Computed values

Compound  Space group  Theory  Magnetic moment [μB/atom]
Ca7AgCu6O12Cl4  Amm2  r2SCAN+rVV10  0.02